DFT results

| crystal | space group | case | functional | remark | result | experimental value |
|---|---|---|---|---|---|---|
| Ru7Rh5 | P-6m2 | Au substituting for Rh (next to 9 Rh and 3 Ru), 6.67% Au | GGA-PBEsol | - | lattice constant a 2.696 Å; lattice constant c 25.73 Å; mean distance from the doped site to its 12 nearest neighbours 2.714 Å; change in volume per atom 0.701 % | - |
| Cu1 Pd9 Zn2 | P4/mmm | Ga-for-Zn substitution, site fraction 1/8 | r²SCAN | - | lattice constant a 3.878 Å; lattice constant c 11.49 Å; mean distance from the doped site to its 12 nearest neighbours 2.731 Å; change in volume per atom 0.073 % | - |
| Y9In3N2 | P-3m1 | - | r²SCAN | - | lattice constant a 6.841 Å; lattice constant c 8.396 Å | - |
| P2 Rh1 Ru1 Sr1 | I-4m2 | - | r²SCAN | - | lattice constant a 3.964 Å; lattice constant c 11.82 Å; density 6.324 g/cm³; mean distance to the nearest neighbour 2.520 Å; shortest distance between two atoms 2.325 Å | - |
| Al2 C3 Hf2 Ti3 | R-3m | - | r²SCAN | - | lattice constant a 3.158 Å; lattice constant c 49.44 Å | - |
| As3 B2 In3 P2 | Cm | - | r²SCAN | - | lattice constant a 20.72 Å; lattice constant b 3.817 Å; lattice constant c 5.387 Å | - |
| Sr3BSbO3 | P63/mmc | Ge substituting for Sb, 1 in 6 | r²SCAN | - | lattice constant a 5.335 Å; lattice constant c 13.67 Å; mean distance from the doped site to its 8 nearest neighbours 3.403 Å; change in volume per atom -0.406 % | - |
| Au4 Ba2 Ge3 Zn1 | P-4m2 | - | r²SCAN | - | lattice constant a 4.661 Å; lattice constant c 10.43 Å | - |
| monoclinic fergusonite LuNbO4 | - | In-for-Nb substitution, site fraction 1/4 | GGA-PBEsol | - | lattice constant a 7.082 Å; lattice constant b 10.79 Å; lattice constant c 5.142 Å; mean distance from the doped site to its 4 nearest neighbours 2.072 Å; change in volume per atom 1.583 % | - |
| Al5 Cu1 Ta2 | P4/mmm | Mn-for-Cu substitution, site fraction 1/4 | r²SCAN | - | lattice constant a 3.815 Å; lattice constant c 8.521 Å; mean distance from the doped site to its 12 nearest neighbours 2.784 Å; change in volume per atom 0.244 % | - |
| MoN | P63/mmc | Hf substituting for Mo (site 1 of 2), 1 in 36 | r²SCAN | - | lattice constant a 2.850 Å; lattice constant c 11.41 Å; mean distance from the doped site to its 6 nearest neighbours 2.236 Å; change in volume per atom 0.456 % | - |
| Sc5InN6 | Pmmm | - | r²SCAN | - | lattice constant a 3.205 Å; lattice constant b 4.528 Å; lattice constant c 9.586 Å | - |
| CaSc4NiO8 | R3m | - | r²SCAN | - | lattice constant a 6.335 Å; lattice constant c 15.11 Å | - |
| Ca1 O2 | - | (001)-cut slab, thickness ≈ 14 Å | GGA-PBEsol | - | lattice constant a 3.981 Å; lattice constant b 4.145 Å; mean distance to the nearest neighbour 1.772 Å; height between the outermost atoms 11.38 Å | - |
| Pd9 Sc2 Te1 | P4/mmm | Pt-for-Pd substitution (site 4 of 4), with 5.56% platinum | r²SCAN | - | lattice constant a 3.981 Å; lattice constant c 12.14 Å; mean distance from the doped site to its 12 nearest neighbours 2.844 Å; change in volume per atom 0.154 % | - |
| Ga3 Mg1 | Pm-3m | - | r²SCAN | - | lattice constant a 4.136 Å; density 5.479 g/cm³; mean distance to the nearest neighbour 2.925 Å; shortest distance between two atoms 2.925 Å | - |
| antiferrodistortive SrTiO3 | - | Mg-for-Sr substitution, site fraction 1/8 | r²SCAN | - | lattice constant a 5.480 Å; lattice constant c 7.800 Å; mean distance from the doped site to its 12 nearest neighbours 2.705 Å; change in volume per atom -1.708 % | - |
| Ba2 Cu1 O3 | Immm | F-for-O substitution (next to 2 Cu), site fraction 1/15 | r²SCAN | - | lattice constant a 3.777 Å; lattice constant b 4.261 Å; lattice constant c 12.90 Å; mean distance from the doped site to its 2 nearest neighbours 2.329 Å; change in volume per atom 1.656 % | - |
| chalcopyrite CdSnAs2 | - | - | GGA-PBEsol | - | lattice constant a 6.105 Å; lattice constant c 12.00 Å | a = 6.092 Å (chalcopyrite, X-ray diffraction) |
| As1 Se3 Y4 | Cmmm | I-for-Se substitution (site 1 of 2), site fraction 1/12 | r²SCAN | - | lattice constant a 8.250 Å; lattice constant b 11.63 Å; lattice constant c 4.098 Å; mean distance from the doped site to its 6 nearest neighbours 3.146 Å; change in volume per atom 1.728 % | - |
| In3 N8 Sc4 Y1 | Cm | P-for-N substitution (site 7 of 8), site fraction 1/16 | r²SCAN | - | lattice constant a 10.46 Å; lattice constant b 4.672 Å; lattice constant c 9.347 Å; mean distance from the doped site to its 6 nearest neighbours 2.494 Å; change in volume per atom 4.009 % | - |
| Al3 Co1 Mn2 | P4/mmm | - | r²SCAN | - | lattice constant a 2.776 Å; lattice constant c 9.927 Å | - |
| In1 Pd12 Sb3 | P4/mmm | - | r²SCAN | - | lattice constant a 4.018 Å; lattice constant c 16.03 Å | - |
| As2 Ca1 Ta1 | R-3m | P-for-As substitution, site fraction 1/14 | r²SCAN | - | lattice constant a 3.780 Å; lattice constant c 20.36 Å; mean distance from the doped site to its 6 nearest neighbours 2.676 Å; change in volume per atom -0.502 % | - |
| kagome KV3Sb5 | - | Si-for-Sb substitution (3-fold site), site fraction 1/15 | r²SCAN | - | lattice constant a 5.430 Å; lattice constant c 9.203 Å; mean distance from the doped site to its 3 nearest neighbours 2.500 Å; change in volume per atom -1.090 % | - |
| Ti5Ge3 | P63/mcm | Cd substituting for Ge, 1 in 12 | r²SCAN | - | lattice constant a 7.576 Å; lattice constant c 5.225 Å; mean distance from the doped site to its 11 nearest neighbours 2.822 Å; change in volume per atom 1.341 % | - |
| Al6 As7 B1 | R3m | Ga-for-Al substitution (site 2 of 6), site fraction 1/24 | r²SCAN | - | lattice constant a 3.937 Å; lattice constant c 67.76 Å; mean distance from the doped site to its 4 nearest neighbours 2.437 Å; change in volume per atom -0.019 % | - |
| Ge1 Pd2 | P31m | - | r²SCAN | - | lattice constant a 6.697 Å; lattice constant c 3.483 Å | - |
| C5 Nb2 Si2 Zr1 | P3m1 | B-for-Si substitution (site 2 of 2), site fraction 1/8 | r²SCAN | - | lattice constant a 3.280 Å; lattice constant c 13.84 Å; mean distance from the doped site to its 4 nearest neighbours 1.846 Å; change in volume per atom -1.248 % | - |
| AlB2-type NbB2 | - | - | r²SCAN | - | lattice constant a 3.101 Å; lattice constant c 3.324 Å | a = 3.1, c = 3.264 Å (C32, Nb-rich) |
| AgAlO2 | P63/mmc | Tl substituting for Al, 1 in 8 | HSE | - | lattice constant a 2.962 Å; lattice constant c 12.27 Å; mean distance from the doped site to its 6 nearest neighbours 2.157 Å; change in volume per atom 5.607 % | - |
| Mo1 Pt2 Se8 V1 | P2 | - | r2SCAN+rVV10 | doubtful | lattice constant a 5.973 Å; lattice constant b 6.940 Å; lattice constant c 6.223 Å | - |